r²SCAN gives a (11-20)-oriented Sc$_{2}$WOs$_{3}$ surface (P-3m1) a WF of 4.40 eV.

GGA-PBEsol gives Ta$_{4}$Nb$_{2}$PdTe (Cmcm) a ρ$_{calc}$ of 12.57 g/cm³, a decomposition energy ΔE$_{d}$ (compound minus competing phases) of 93 meV per atom and an electronic density of states at the Fermi level N(E$_{F}$) of 0.83 per eV per atom.

r²SCAN predicts that a neutral missing nitrogen atom in CoGa$_{2}$N$_{3}$ (P-4m2) has a net magnetic moment of the vacancy supercell relative to the pristine supercell of 0.00 μB.

r²SCAN gives a (010)-oriented MgPt$_{3}$Sn$_{5}$ surface (Imm2) a specific surface energy of 0.78 J m⁻².